{"formula": "clean W(110) surface", "case": "reaction Hf(NMe2)4 → C8H23HfN4* + H* (by C-H scission; Hf(NMe2)4 = tetrakis(dimethylamido)hafnium) at a full inhibitor layer of diethyl disulfide (bound by Et2S2 → 2 C2H5S*; 2.7 per nm²), 1.48 nm² cell", "xc": "r²SCAN+rVV10", "remark": "the inhibitors move aside, over an unknown barrier", "Bader atomic charge of the W atom taking part in the reaction, at the transition state [e]": 0.21, "Bader atomic charge of the C atom taking part in the reaction, at the transition state [e]": 0.44, "Bader atomic charge of the H atom taking part in the reaction, at the transition state [e]": -0.33}